crystal & space group & case & theory & remark & result \\
\hline
monoclinic Sr$_{3}$Ag$_{2}$PdZn$_{3}$Ga$_{3}$ & #8 & - & DFT (r2SCAN) & - & heat of formation -0.38 eV per atom \\
cubic Ca$_{2}$AgSi & #225 & - & PET-OMAD-S (machine-learned potential) & - & longitudinal wave velocity of the polycrystalline aggregate 4.330 km s⁻¹; aggregate shear-wave velocity V$_{S}$ 2.253 km s⁻¹; Debye temperature from elastic constants 264.6 K \\
rhombohedral NiAg & #166 & - & DFT (r2SCAN) & - & ρ 9.857 g/cc; average nearest-neighbor distance 2.552 Å; lattice parameter along the a axis 2.723 Å; lattice parameter c 26.22 Å; average distance from the Ag site to its 12 nearest neighbors 2.782 Å \\
WRh & Pmma & - & DFT (r2SCAN) & without LO-TO splitting & highest-frequency Γ mode without LO–TO splitting 221 cm-1 \\
orthorhombic Li$_{3}$Cl$_{2}$At & #44 & (001)-plane biaxial strain: -2.4% & DFT (r2SCAN) & - & lowest optical phonon frequency at Γ (imaginary shown as negative) 55.09 cm-1; average electronic part of the relative permittivity 2.911; long-wavelength refractive index n$_{∞}$ averaged over polarisation directions 1.706 \\
cubic ScAg$_{4}$Al & #216 & - & OFR2 & - & volume per atom 18.1 A^3/atom \\
rhombohedral MgCd$_{2}$Hg$_{2}$Te$_{5}$ & #160 & - & PET-OMat-S (machine-learned potential) & without LO-TO splitting & highest-frequency Γ mode without LO–TO splitting 248 cm-1 \\
tetragonal Sr$_{2}$PdZnN & #123 & - & DFT (r2SCAN) & - & volume per atom 21.5 A^3/atom \\